First-principles data

MnPdGe2 [C2/m, monoclinic] / r2SCAN (remark: the magnetic order is undecided) / total magnetic moment per atom: 0.81 μ_B/atom
LaCd2 [P6/mmm, hexagonal] / r2SCAN (remark: the magnetic order is undecided) / total magnetic moment per atom: 0.00 μ_B/atom
Nb2V5MnSiB4 [I4cm, tetragonal] / r2SCAN / total magnetic moment per atom: 0.00 μ_B/atom
Sc2SiSe5 [P-1, triclinic] / r²SCAN+rVV10 / total magnetic moment per atom: 0.00 μ_B/atom
LaCu3O6 [Cccm, orthorhombic] / r2SCAN / total magnetic moment per atom: 0.00 μ_B/atom
ZnPtCrO3 [P1, triclinic] / r²SCAN+U / total magnetic moment per atom: 0.00 μ_B/atom
Y2Zn2O5 [Pc] / r2SCAN / total magnetic moment per atom: 0.00 μ_B/atom
Ca2Y3Co5C5 [P42/mmc, tetragonal] / r2SCAN / total magnetic moment per atom: 0.00 μ_B/atom
SrLa2ZnO5 [P4212] / r2SCAN / total magnetic moment per atom: 0.00 μ_B/atom
MgSc2S4 (magnesium scandium sulfide) [C2/m, monoclinic] / r2SCAN / total magnetic moment per atom: 0.00 μ_B/atom
PNF2 [Cmc21] / r²SCAN+rVV10 / total magnetic moment per atom: 0.00 μ_B/atom
Zr2Cr3Bi [P21/m, monoclinic] / r2SCAN / total magnetic moment per atom: 0.00 μ_B/atom
KNaTi2Te4 [P-3m1, trigonal] / r2SCAN (remark: the magnetic order is undecided) / total magnetic moment per atom: 0.25 μ_B/atom
MgSc2SiSe6 [P-1, triclinic] / r²SCAN+rVV10 / total magnetic moment per atom: 0.00 μ_B/atom
Cs2CdSe3 [Cc, monoclinic] / r²SCAN+rVV10 / total magnetic moment per atom: 0.00 μ_B/atom
Li2SrCr2Se5 [P-1] / r2SCAN (remark: the magnetic order is undecided) / total magnetic moment per atom: 0.60 μ_B/atom
RhVO4 (rhodium vanadate) [P43, tetragonal] / r2SCAN / total magnetic moment per atom: 0.00 μ_B/atom
MoMn3Si2C2 [P3m1, trigonal] / r2SCAN / total magnetic moment per atom: 0.00 μ_B/atom
chalcopyrite ZGP [I-42d, tetragonal] / r²SCAN+rVV10 / total magnetic moment per atom: 0.00 μ_B/atom
RuIrSn6 [C2221, orthorhombic] / r2SCAN / total magnetic moment per atom: 0.00 μ_B/atom
BiInTeSe [R-3m, rhombohedral] / r²SCAN+rVV10 / total magnetic moment per atom: 0.00 μ_B/atom
Ca2Cu5N3 [P21/m] / r2SCAN / total magnetic moment per atom: 0.00 μ_B/atom
Ti3Cr3GaGe2 [P-62m, hexagonal] / r2SCAN / total magnetic moment per atom: 0.52 μ_B/atom
GeTeS4 [C2, monoclinic] / r²SCAN+rVV10 / total magnetic moment per atom: 0.00 μ_B/atom
Cr6WO12 [R-3, rhombohedral] / r2SCAN / total magnetic moment per atom: 0.00 μ_B/atom
K3Ni4Ta3O17 [P3m1, trigonal] / r2SCAN / total magnetic moment per atom: 0.00 μ_B/atom
Ba4SiP4 [P-43n] / LAK / total magnetic moment per atom: 0.00 μ_B/atom
Ti3MoN5 [Cm, monoclinic] / r2SCAN / total magnetic moment per atom: 0.00 μ_B/atom
RhSbO4 [I41md, tetragonal] / r²SCANh / total magnetic moment per atom: 0.00 μ_B/atom
BaN2 (barium pernitride) [P42/mnm, tetragonal] / r2SCAN / total magnetic moment per atom: 0.00 μ_B/atom
Ti3CuC2 MAX phase / r2SCAN (remark: the magnetic order is undecided) / total magnetic moment per atom: 0.10 μ_B/atom
Ca5Hf3Ge6SiTeO28 [Pm, monoclinic] / r2SCAN / total magnetic moment per atom: 0.00 μ_B/atom